r2SCAN meta-GGA gives YP5O14 [Pnma] a mean Bader basin volume (Y) of 12.3 Å³, a mean Bader basin volume (P) of 2.9 Å³ and a mean Bader basin volume (O) of 15.7 Å³.